Simulation summary

With r2SCAN+rVV10, we obtain for the reaction Si2H5* + H* → SiH2* + SiH4(g) (elimination from an adsorbed fragment; the group's SiH3 leaves with the other site's H, and its Si atom bonds to that site) at two bonded surface atoms (Si-Si2H5 and Si-H) on otherwise H-terminated Si(110) (lateral cell size 1.25 nm²) a change in the cell's outward dipole (at the transition state, from the surface before the step) of 0.00 e Å, a Hirshfeld charge of the reacting H atom (at the transition state) of -0.06 e and a change in the cell's outward dipole (after the step, with any gaseous product gone, from the surface before the step) of 0.06 e Å. Calculations on the gas-phase reaction AlMe2I → AlMeI + Me with a collision-limit estimate on r2SCAN-D4//PBE0-D3(BJ) (remark: not checked against measurements) yield a log10 of an upper bound on the high-pressure rate constant in s⁻¹ (200 °C) of -16.6, a log10 of an upper bound on the high-pressure rate constant in s⁻¹ (300 °C) of -10.6 and a log10 of an upper bound on the high-pressure rate constant in s⁻¹ (400 °C) of -6.3. Calculations on the (6 5 -1) surface of Mo [Im-3m] (unreconstructed, vicinal to (110)) with RPBE on rescaled PBEsol geometries (remark: not checked against measurements) yield a surface energy of 2.8 J/m². Calculations on CH3CCH adsorbed on Si-terminated Mo5Si3(110) with RPBE//rev-vdW-DF2 (remark: the same calculation in rev-vdW-DF2 missed its lab check on binding energies) yield a harmonic free energy of adsorption at 10 Pa (200 °C) of -0.43 eV, a harmonic free energy of adsorption at 10 Pa (300 °C) of -0.15 eV and a harmonic free energy of adsorption at 10 Pa (400 °C) of 0.12 eV. Calculations on the splitting of the Ge-Ge bond by aqueous F⁻ in the GeH2(OH)-GeH3 cluster representing germanium (associative pathway, 3 additional explicit waters, etchant concentration 1 mol/L) with r2SCAN-D4/SMD//B3LYP-D4 (remark: this method missed its lab check; no saddle was found, so a constrained structure stands in for it; in ωB97M-V/SMD it lies below a neighboring minimum, so is no barrier from that side) yield a Gibbs energy of the third transition state relative to the separated reactants (Ge-O forms, 25 °C) of 106.8 kJ/mol. With rev-vdW-DF2//r2SCAN+rVV10, we obtain for the reaction [C5H14NSi]* + HfCp(OMe)3 → OMe* + [C5H14NSi]Hf(C5H5)(OMe)2* (HfCp(OMe)3 = (cyclopentadienyl)trimethoxohafnium) at a full inhibitor layer of (dimethylamino)trimethylsilane (bound by SiMe3(NMe2) → SiC5H14N* + ½ H2; 1.9 per nm²) on clean (0001) surface of ruthenium (slab cell with a surface area of 1.57 nm²) (remark: not checked against measurements; an unconfirmed saddle) a transition-state energy (relative to the separated reactants) of 1.75 eV and an activation barrier (from the adsorbed state) of 1.96 eV. With ωB97X-D3(BJ), we obtain for gaseous SiMe3Cl⁺ (doublet, cation of: chlorotrimethylsilane) a highest Hirshfeld spin population on one methyl ligand of 0.65 and a Hirshfeld spin population on the Cl atom of 0.09. With r2SCAN on r2SCAN+rVV10 geometries, we obtain for a C atom (in C2H6N; bonded to 3 H and N; one of 2 alike) of reacted SiH(NMe2)3 (split into C4H13N2Si (on O) and C2H6N (on Si)) on dried a-SiO2 with strained, exposed Si atoms and 1.4 free OH groups per nm² (coverage 0.69 × 10¹⁴ cm⁻²) (remark: one small patch, and a learned potential made the glass; the surface is metastable, as it has a lower form; other products may be lower) a Bader charge of C (ground state) of 0.34 e, a Bader charge of C (with the core hole, counting its charge) of -0.75 e, an adsorbate's gain of Bader electrons with the core hole (which overstates the charge transfer) of 0.10 and a range of the initial-state C 1s shifts over the like atoms (highest less lowest) of 0.24 eV. Calculations on the H⁻ + BH2(AsH3)⁺ ion-pair channel of gas-phase BH3(AsH3) under electron impact with B2GP-PLYP-D3(BJ)//ωB97X-D3(BJ) (remark: not checked against measurements) yield a thermochemical threshold energy at 0 K of 9.90 eV. Calculations on the dissociation of adsorbed BN into adsorbed B and N on the Al-terminated γ-TiAl(110) surface with rev-vdW-DF2 (remark: not checked against measurements) yield a reaction energy (each species adsorbed separately) of -0.17 eV. Calculations on the gas-phase reaction SnMe3Et → SnHMe3 + C2H4 with transition-state theory on CCSD(T)//PBE0-D3(BJ) (remark: not checked against measurements) yield a log10 of the high-pressure rate constant in s⁻¹ (200 °C) of -24.2, a log10 of the high-pressure rate constant in s⁻¹ (300 °C) of -17.6 and a log10 of the high-pressure rate constant in s⁻¹ (400 °C) of -13.0. Calculations on the aqueous cleavage of the Si-Br bond of Si(SiH3)3-Br (a cluster model of silicon after a halogen's etch) by NH3 (3 further explicit waters, etchant at 1 mol/L, associative path) with ωB97M-V/SMD//B3LYP-D4 (remark: this method missed its lab check; no saddle was found, so a constrained structure stands in for it) yield an electronic energy of the second transition state relative to the separated reactants (Si-Br breaks) of -38.6 kJ/mol. With B2GP-PLYP-D3(BJ)//ωB97X-D3(BJ), we obtain for the gas-phase dissociative ionization e⁻ + Mo(NtBu)H → Mo(NtBu) + H⁺ + 2 e⁻ (remark: not checked against measurements; a ground state's spin is unsure; spin-contaminated) a thermochemical threshold energy at 0 K of 16.49 eV. With r2SCAN+rVV10, we obtain for the etch step (*N)SiF3 + H2(g) → *NH + SiHF3(g) (H2 breaking the last Si-N back bond; once the site has reacted with 2 HF; the site also has a dative bond) on β-Si3N4(0001) with 6.0 NH2 and 6.0 NH per nm² (1.50 nm² cell) (remark: not checked against measurements; the reference surface relaxed to a lower form) an adsorption energy before reaction (negative if bound) of -0.07 eV, a reaction energy (from the separated reactants to the separated products) of 0.80 eV, a reaction energy (from the separated reactants to the adsorbed products, before desorption) of 0.19 eV and a desorption energy of the gaseous product of 0.61 eV. Calculations on the gas-phase reaction ReF3 → ReF2 + F with a collision-limit estimate on PBE0-D3(BJ) (remark: not checked against measurements) yield a log10 of an upper bound on the high-pressure rate constant in s⁻¹ (200 °C) of -29.7, a log10 of an upper bound on the high-pressure rate constant in s⁻¹ (300 °C) of -21.6 and a log10 of an upper bound on the high-pressure rate constant in s⁻¹ (400 °C) of -15.9. With harmonic transition-state theory on r2SCAN+rVV10//rev-vdW-DF2, we obtain for the reaction NHN* → NH* + N* on Rh(111) (remark: the same calculation in rev-vdW-DF2 missed its lab check on barriers; the slab's lower magnetic state isn't used) a log10 of the forward rate constant in s⁻¹ (200 °C) of 2.9, a log10 of the forward rate constant in s⁻¹ (300 °C) of 4.6, a log10 of the forward rate constant in s⁻¹ (400 °C) of 5.9 and a log10 of the backward rate constant in s⁻¹ (300 °C, per site at unit coverages) of -9.7.